triclinic Cd2Pb2S3Te in No. 1, neutral S-site vacancy (site 2 of 3), 32 atoms per supercell by DFT-r2SCAN -> average nearest-neighbor outward relaxation at the defect site -0.069 angstrom, maximum change in position of a host atom 0.389 angstrom
tetragonal Ba2F6Mg in No. 139 by WC -> computed Eg 6.90 eV
CuF3, neutral F vacancy in a sheet, 32-atom cell by DFT-HSE06 -> height difference Δz between the highest and lowest atoms 2.207 angstrom, average nearest-neighbor outward relaxation at the defect site 0.176 angstrom, maximum change in position of a host atom 0.206 angstrom
Cr4InAlC2 in P-6m2, neutral Cr vacancy (site 2 of 2), 32-atom cell by DFT-r2SCAN (remark: doubtful) -> electronic DOS in a window of about ±0.4 eV centered on the Fermi energy 0.489 states/eV per atom, spin polarization near EF 27.04 %, total spin magnetic moment of the cell 13.27 μ_B, largest single-site spin moment (m_max) 2.063 μ_B
Ti3TaNb2Ru6 in P-3m1, neutral Ru vacancy (next to 4 Nb and 4 Ti), 36-atom cell, from the pure elements by DFT-HSE06 (remark: doubtful: it includes the strain energy of another functional's geometry) -> formation energy E_f 1.34 eV
monoclinic Ag2AsMn2S6 in No. 12, (110) face, 5.1 Å thick film by DFT-PBEsol (remark: not the ground state) -> workfunction 5.32 eV
HfSbS4 in C2/m, sheet, 2 layers by DFT (LDA) (remark: doubtful) -> workfunction 6.12 eV
In4Ga4SSe7 in Cm, Cd substituting for Ga (site 1 of 4), 1 in 8 by r2SCAN+D3(BJ) -> lattice parameter along the a axis 32.94 angstrom, unit-cell edge length b 3.905 angstrom, unit-cell parameter c 6.784 angstrom, average distance from the dopant site to its 4 nearest neighbors 2.647 angstrom, relative change in volume per atom 0.124 %
tetragonal Br5K2Ni in No. 107, substitutional S on the Br site (5-fold site), 1/20 substitution by DFT-r2SCAN -> total spin magnetic moment of the cell 3 μ_B, largest single-site spin moment (m_max) 0.925 μ_B
orthorhombic CdFr2Te2 in No. 72, substitutional Cu on the Cd site, 1/6 substitution by r2SCAN50 -> computed highest occupied to lowest unoccupied eigenvalue gap 4.058 eV, total spin magnetic moment of the cell 1 μ_B, largest single-site spin moment (m_max) 0.696 μ_B
trigonal Br6InSnY in No. 149 by PET-OMAD-S (machine-learned potential) (remark: without LO-TO splitting) -> highest phonon wavenumber at q = 0 (without LO–TO splitting) 184 cm^-1
tetragonal S4Sc5Si in No. 87, (110) face, 11.6 Å thick film by DFT (LDA) -> workfunction 3.07 eV
orthorhombic MoTa3 in No. 51, (100) face, 6.9 Å thick film by DFT-PBEsol -> electronic DOS in a window of about ±0.2 eV centered on the Fermi energy 1.122 states/eV per atom
VCr3 in P4/mmm by AM05 -> electronic DOS in a window of about ±0.4 eV centered on the Fermi energy 0.634 states/eV per atom
hexagonal NiSiTi in No. 189, (10-10) face, 20.9 Å thick film by HISS -> workfunction 3.46 eV
orthorhombic Mo2NbW3 in No. 74 by DFT-PBEsol -> ΔEf -0.07 eV atom⁻¹